First-principles data

- diamond-cubic germanium, As-vacancy complex, at the measured lattice, charge -2, spin 1/2, about Cs symmetry, nucleus: Ge with 4 Ge at 2.45 to 2.46 Å, 4.31 Å from the atom with the most spin, mean of 2 alike: hybrid DFT (HSE06) (remark: probably depends on the cell's size; sensitive to the k-mesh; the isotropic part lacks core polarization) a_iso(⁷³Ge) -4.28 MHz, ⁷³Ge anisotropic hf coupling A_aniso (A∥ = A_iso + 2A_aniso) -1.04 MHz